We ran HSE06 hybrid DFT on Y2O(CN2)2 in C2/c and found that its calculated least direct gap is 4.93 eV and its calculated band gap with spin-orbit coupling is 4.74 eV.